DFT results

Ag2CdGeTe4 (I-42m, No. 121) by PET-OMAD-S (machine-learned potential) -> volume 31 Å³/atom
gallium arsenide (I4mm, No. 107) by HSE06 -> lowest optical phonon at the zone centre (negative if imaginary) 152.2 cm⁻¹
hafnium titanium carbide HfTi5C6 (P-3m1, No. 164) by r2SCAN -> volume 11 Å³/atom
Sc-Mn-Ni-Rh compound Sc2Mn2NiRh3 (Fmmm, No. 69) by PBEsol -> calculated band gap 0.0 eV